Calculated properties

At the r²SCAN+rVV10 level, orthorhombic GeSi [Pnma, orthorhombic] shows a density of 3.95 g/cm³, an energy above competing phases of 23 meV/atom and a cohesive energy of 4.42 eV/atom.

According to DFT-r2SCAN, Ta9Mo2Tc9 [Pmmm] has a density of 14.09 g/cm³, an energy above competing phases of 19 meV/atom, a cohesive energy of 7.46 eV/atom and a states at Fermi level of 0.24 per eV per atom.

According to DFT-r2SCAN, cubic LiNbRhGa [F-43m, cubic] has a density of 7.98 g/cm³, an energy above competing phases of -73 meV/atom and a cohesive energy of 4.65 eV/atom.

According to r²SCAN+rVV10, InGaTe5 [I-4] has a density of 5.92 g/cm³, an energy above competing phases of 5 meV/atom and a cohesive energy of 2.89 eV/atom.

At the DFT-r2SCAN level, GaSiAsSe [R3m] shows a density of 4.21 g/cm³, an energy above competing phases of 35 meV/atom and a cohesive energy of 3.62 eV/atom.

According to DFT-r2SCAN, ReB [P63/mmc] has a density of 15.61 g/cm³, a cohesive energy of 6.81 eV/atom and a states at Fermi level of 0.538 per eV per atom.

At the DFT-r2SCAN level, SrV2O4 [P21/c] shows a density of 5.36 g/cm³ and a cohesive energy of 6.01 eV/atom.

At the DFT-r2SCAN level, tetragonal HfTaSi [P4/nmm, tetragonal] shows a density of 12.11 g/cm³, an energy above competing phases of 45 meV/atom, a cohesive energy of 7.03 eV/atom and a states at Fermi level of 0.35 per eV per atom.